Simulation summary

WC predicts that AgMg2Pt (P4/mmm) has a formation energy of -0.6 eV/atom.
PBEsol gives Br4Cl2Cs2Ti (I4/mmm) a mean electron effective mass of 1.74 m_e.
r2SCAN predicts that NbNi2 (Cmcm) (-0.8% biaxial strain in the (001) plane) has a density of states within about 0.2 eV of the Fermi level of 0.513 states/eV per atom, an energy relative to the unstrained cell of 2.103 meV/atom and a mean in-plane stress, positive in tension of -3.308 GPa.
r2SCAN gives K2NbO6Sn (Fm-3m) a computed band gap of 0.0 eV.
PET-OMat-S (machine-learned potential) gives AlLiMoOs (F-43m) a longitudinal speed of sound in a polycrystal of 5.638 km/s, a transverse speed of sound in a polycrystal of 3.084 km/s and an elastic Debye temperature of 425.2 K.
BEEF-vdW gives Pb3GeO (Imma) a computed band gap of 0.0 eV.
r2SCAN predicts that CdPb2S3 (Immm) has a volume of 25 Å³/atom.
PBEsol predicts that CdPb4S3Se2 (I4mm) (+2.25% biaxial strain in the (110) plane) has a volume of 27 Å³/atom.